Computed values

compound	symmetry	case	experimental value	functional	remark	result
MnFePtCo (110) surface	P4mm, no. 99	8.2 Å thin film	-	DFT-LDA	doubtful: it includes the strain energy of another functional's geometry	γ_surf 2.42 J/m^2
Ag2ZnO4	I41/amd, no. 141	neutral Cu interstitial defect, cell size N_atoms = 28	-	r²SCAN+rVV10	-	net magnetic moment of the simulation cell (spin only) 0.999 Bohr magnetons; largest local spin magnetic moment μ_spin 0.418 Bohr magnetons
lithium thiogallate (LiGaS2)	I-42d, no. 122	(110) facet, 10.0 Å thin film	-	WC	-	valence band maximum below the vacuum level 6.30 eV
Ga4Te2SeS	Cm, no. 8	-	-	r²SCAN+D3(BJ)-ATM	doubtful	conduction-band effective mass 0.31 m_0
KO4Br	I41/a, no. 88	-	-	DFT (PBEsol)	-	calculated maximum gap around the Fermi energy 3.124 eV; calculated HOMO-LUMO energy gap ΔEHL 3.124 eV
delta′-LiAl3 (111) surface	-	7.0 Å thin film	-	DFT (r2SCAN)	doubtful	DOS within ~0.2 eV of EF 0.432 states/eV per atom
Ge2BiSbTe5 (010) surface	Cm, no. 8	12.1 Å thin film	-	DFT (PBEsol)	-	γ_surf 0.21 J/m^2
FeCo2O4	Fd-3m, no. 227	-	-	DFT (PBE)	-	formation enthalpy -1.13 eV per atom
CaAgCoAs2 (100) surface	I-4m2, no. 119	4.1 Å thin film	-	DFT (PBEsol)	-	mean nearest-neighbor separation 2.427 Å; slab thickness d between the centres of the outermost atoms 3.906 Å; closest atom–atom distance 2.268 Å
FeCo2	-	film with its surfaces parallel to the (001) planes, thickness ≈ 8 Å, indexed as {0001} in the underlying hexagonal cell, Ru substituted for the outermost Fe	-	WC	-	DOS within ~0.2 eV of EF 1.157 states/eV per atom; spin polarisation near the Fermi level 0.46 %; largest local spin magnetic moment μ_spin 2.203 Bohr magnetons
Cd3HgSTe3	R3m, no. 160	-	-	Stillinger-Weber (force field)	-	bulk modulus K 47 GPa
SrAl4 (100) surface	I4/mmm, no. 139	13.2 Å thin film	-	DFT (r2SCAN)	-	γ_surf 0.84 J/m^2
Sc3AlN4	R-3m	(11-20) surface, 4.7 Å film	-	DFT (PBEsol)	-	γ_surf 3.14 J/m^2
WSiC2	P63mc, no. 186	neutral W monovacancy, cell size N_atoms = 32	-	DFT (PBE)	-	DOS within ~0.4 eV of EF 0.356 states/eV per atom
epsilon-indium sulfide	-	Cd substituting for In, on 1 of 12 sublattice sites	-	DFT-LDA	-	cell parameter a 6.515 Å; lattice constant c 17.54 Å; average nearest-neighbor distance at the 6-coordinate dopant site 2.635 Å; change in cell volume per atom 0.106 %
zirconium monogermanide (ZrGe)	P63/mmc, no. 194	-	-	MACE-MPA-0 (machine-learned potential)	doubtful: it relaxed to a cell whose proportions differ from the given one's by over 8%	cell volume per atom 20.5 Å³/atom
cubic zirconium oxysulfide	-	N substituting for S, on 1 of 8 sublattice sites	-	MACE-MPA-0 (machine-learned potential)	-	substitution energy E_sub 1.97 eV
La2TiBiO6	R3, no. 146	Sn substituting for Ti, on 1 of 4 sublattice sites	-	DFT (PBEsol)	-	cell parameter a 5.949 Å; lattice constant c 15.55 Å; average nearest-neighbor distance at the 3-coordinate dopant site 2.043 Å; change in cell volume per atom 1.257 %
hafnium titanate (HfTiO4)	P21212, no. 18	(010) facet, 10.1 Å thin film	-	MACE-MPA-0 (machine-learned potential)	-	γ_surf 1.01 J/m^2
wurtzite tin carbide	-	-	-	DFT (r2SCAN)	doubtful: it includes the strain energy of another functional's geometry	formation enthalpy 0.69 eV per atom
InGaAlP3	Imm2	(010) surface, 4.0 Å film	-	HSE06@PBE	-	valence band maximum below the vacuum level 5.96 eV
calcium iodide (CaI2)	P-3m1, no. 164	-	band gap 6.0 eV	PBE+D3(BJ)	-	calculated energy gap 3.42 eV
niobium pentoxide (Nb2O5)	Pmmn, no. 59	(010) facet, 19.3 Å thin film	Nb2O5 (phase not stated): ionisation energy 7.79 eV	DFT (PBEsol)	-	valence band maximum below the vacuum level 5.82 eV
GaAlN2	P3m1	(11-20) surface, 4.7 Å film	-	PET-OMat-S (machine-learned potential)	-	γ_surf 2.02 J/m^2